Simulation summary

[HSE06 on r²SCAN geometries] a-InGaZnO₄ (cooling rate 3 K/ps), Zn atom (bonded to 4 O and 1 H; to 4 O without the defect; 1.94 Å from the defect) at an O vacancy holding one H (charge -1; as H on metal; the missing O was bonded to 1 In, 1 Ga and 2 Zn; nearest metals Zn at 1.6 Å, Zn at 1.9 Å, Ga at 2.2 Å, In at 2.6 Å and Ga at 3.0 Å) (remark: such values missed their lab check; a learned potential made the glass; metals trap two of the electrons, and in HSE06 such forms are almost never as stable as charge +1): nuclear quadrupole coupling constant C_Q of ⁶⁷Zn = 23.2 MHz